## Mn2V3O8 [C2/m, monoclinic]
r²SCAN+rVV10 results
density: 4.73 g/cm³
energy above competing phases: 34 meV/atom
cohesive energy: 5.90 eV/atom